DFT results

crystal	symmetry	theory	formation enthalpy [eV per atom]	expt.
selenium (Se)	#148	r2SCAN+rVV10	0.02	Se (amorphous, vitreous): formation enthalpy = 5 kJ/mol (298 K)
ZrRhGa₅	#123	r²SCAN	-0.56	-
La6MoO12	R-3	r²SCAN	-3.44	-
Y₂SeS₂	#62	r2SCAN+rVV10	-2.34	-
Cr4Al3	I4/mmm	r²SCAN	-0.15	-
CaMoO3	Pnma	GGA-PBEsol	-2.46	formation enthalpy = -296 kcal/mol (298 K)
AlSiS	#166	r2SCAN+rVV10	-0.68	-
Fe₂Ni₅Al	#139	r²SCAN	-0.24	-